When the scandium aluminum carbide ScAl₃C₃ [Pnma] is calculated with r2SCAN's harmonic phonons, the zero-point correction to E_g from r2SCAN phonons, excluding lattice expansion is -96 meV and the phonon-induced bandgap shift ΔE_g at T = 300 K (r2SCAN phonons, no thermal expansion) is -89 meV.